Calculated properties

amorphous Ga2O3, O atom (bonded to 3 Ga; 3.14 Å from the defect) at interstitial H (charge +1; as a hydroxyl; nearest metals Ga at 2.3 Å, Ga at 2.4 Å, Ga at 2.7 Å, Ga at 2.7 Å and Ga at 3.0 Å) / r2SCAN (remark: such values missed their lab check; a learned potential made the glass) / ¹⁷O quadrupolar coupling constant C_Q 4.93 MHz / EFG asymmetry parameter η 0.75
Ta5N6 in P63/mcm, Zn migration by the interstitial mechanism / optB86b-vdW on r²SCAN geometries (remark: not checked against measurements; a lower path may be missing; may be a little too low, as the path may rely on the cell's periodic images) / barrier to migration parallel to the (001) plane 3.88 eV / upper-bound activation energy for migration in three dimensions 8.06 eV / transition-state solution energy of Zn, highest saddle, vs. elemental bulk Zn 6.25 eV
ZrO2 (Pca2₁) doped with Ce at 6.25% of the cation sublattice, epitaxially strained to the (001) plane of the polar phase at +3% biaxial strain, in its own lowest-energy orientation, single Zr30Ce2O64 SQS / r²SCAN+rVV10 (remark: not checked against measurements) / ΔE vs. polar Pca21 film -19.5 meV per formula unit
short-circuited Rh(111)/Hf0.5Zr0.5O2(111)/Rh(111) capacitor with the film in the ferroelectric Pca2_1 phase, 6 cation planes thick, ordered alloy, fcc Rh strained to fit the film, abrupt single-domain model, polarization counted from cubic fluorite, with 1/2 O removed for each outermost cation at its top interface, polarized toward the top interface / LDA on r²SCAN+rVV10 geometries (remark: the same calculation in HSE06 missed its lab check) / φBn at the interface where P points from the electrode into the film 1.68 eV / φBn at the interface where P points from the film into the electrode 1.56 eV / hole Schottky barrier height with polarization pointing away from the interface 2.29 eV / hole barrier Φh at the interface with positive bound polarization charge 2.41 eV
tantalum nitride (TaN) in P-6m2, no. 187, Os impurity, Δμi ≤ 0 and vacancy E_f ≥ 0 as the only bounds on the rich limits, no limits from other compounds / RPBE on r²SCAN geometries (remark: the same calculation in r2SCAN missed its lab check) / Q (V_Ta mechanism, equilibrium, Ta-rich, from the most stable site) 5.43 eV / Q (V_Ta mechanism, equilibrium, N-rich, from the most stable site) 3.54 eV
gaseous Ir(CH3N(CH3)NH)Cl2 / PW6B95-D3(BJ)//ωB97X-D3(BJ) (remark: strong spin-orbit coupling is left out) / triplet energy relative to the singlet state 19.0 kJ/mol
defect-free single crystal of face-centered cubic Cu, (001) planes pulled apart along their normal at 0 K, in-plane lattice constrained, no shear, smallest repeat cell with slip ruled out, positive for tension / RPBE / normal stress σ at a strain of 32.25% 20.5 GPa / normal stress σ at a strain of 33% 20.4 GPa / normal stress σ at a strain of 36% 20.2 GPa / normal stress σ at a strain of 39% 19.8 GPa
C in Fd-3m, Pd on C's site, charge -2, spin 1, about C3v symmetry, nucleus: C with 4 C at 1.54 to 1.57 Å, 2.91 Å from the atom with the most spin, mean of 6 alike / r²SCAN on HSE06 geometries / Voronoi atomic spin population ρ 0.012 electrons
bare (101) surface of anatase TiO2, ordered monolayer of the phosphonic acid C6H6F9O3P (R-PO(OH)2 → RPO3H* + H*, R = 1H,1H,2H,2H-perfluorohexyl, H* on a surface anion), 3.45 molecules per square nanometre, with 2 in the computational cell / rev-vdW-DF2 (remark: this kind of calculation missed its lab check; such tilts were far too large) / mean tilt angle θ of the tails relative to the surface normal 33 °
dehydrated amorphous SiO2 with strained, exposed Si sites and 1.4 free OH/nm², N atom (in C2H8NSi; bonded to 2 C and Si) of reacted SiH3(NMe2) (split into C2H8NSi (on O) and H (on Si)), adsorbate coverage of 0.69 per nm² / PBEsol ΔSCF on r²SCAN+rVV10 geometries (remark: its lab check passed, but had no case like this; one small patch, and a learned potential made the glass; the surface is metastable, as it has a lower form; other products may be lower) / N 1s core ionization energy (relative to the vacuum level of the surface with no adsorbate, calibrated using one experimental peak) 404.45 eV
2H-aluminum nitride, Sc–vacancy complex (Sc_{Al}–V_{N}), charge -2, spin 1/2, about C1 symmetry, nucleus: N with 4 Al at 1.86 to 1.97 Å, 3.53 Å from the atom with the most spin / r²SCAN on HSE06 geometries / Voronoi atomic spin population ρ 0.061 electrons
Co_5/ZnO(10-10) (wurtzite, bare surface), most stable isomer lying flat on the surface / r²SCAN+rVV10 / minimum intra-cluster Co-Co bond length 2.09 Å / distance to the nearest surface O atom 1.88 Å / total Bader charge of the cluster 1.05 e / cluster net spin magnetic moment from Hirshfeld analysis 10.6 μ_B / adhesion energy of the cluster to the support, without cluster relaxation energy (positive = attractive) 7.63 eV
clean RuO2(110), ordered monolayer of the phosphonic acid C12H27O3P (R-PO(OH)2 → RPO3H* + H*, R = dodecyl, H* on a surface anion) / optB88-vdW on rev-vdW-DF2 geometries (remark: not checked against measurements; r2SCAN+rVV10's magnetism here may be an artefact; a small difference, which magnifies errors; at one density or more, not every molecule is bonded to the surface; at one density or more, protons moved, so the layer isn't quite the equation's product; at one density or more, without spin, though the layer may be magnetic; at one density or more, a proton has passed between the heads, so the equation gives their average form) / ΔE per added molecule (3.40 → 5.10 molecules/nm², ΔE < 0 favorable) -2.7 eV
AlF3, recoiling F atom, α-AlF3 structure, bonded to 2 Al, 176-atom cell at 0 K, kicked about 3° off [10-10], 49° from pointing at a bonded neighbour, on a line that passes 0.3 Å from the F atom 5.0 Å ahead, one trajectory after a recoil of 29.7 eV / RPBE on r²SCAN geometries (remark: not checked against measurements) / E_stored (relaxed defect configuration) 5.51 eV
In-Zn-O in the amorphous phase (In:Zn at. ratio 2:1), O atom (bonded to 2 In and 2 Zn; 2.90 Å from the defect) at an O vacancy holding two H (charge 0; as two H on metals; the missing O was bonded to 2 In and 2 Zn; nearest metals Zn at 2.1 Å, In at 2.3 Å, In at 2.5 Å, In at 3.0 Å and Zn at 3.3 Å) / r2SCAN (remark: such values missed their lab check; a learned potential made the glass; includes a lasting rearrangement of the glass; the sign means little, as η is near 1) / ¹⁷O quadrupolar coupling constant C_Q 1.39 MHz / EFG asymmetry parameter η 0.92
pristine (111) facet of Rh, ordered monolayer of the carboxylic acid C7H5F9O2 (R-COOH → RCOO* + ½ H2, R = 1H,1H,2H,2H-perfluorohexyl) / r²SCAN+rVV10 on rev-vdW-DF2 geometries (remark: not checked against measurements; a small difference, which magnifies errors) / ΔE per added molecule (2.30 → 2.68 molecules/nm², ΔE < 0 favorable) -1.7 eV / ΔE per added molecule (2.68 → 3.22 molecules/nm², ΔE < 0 favorable) -1.7 eV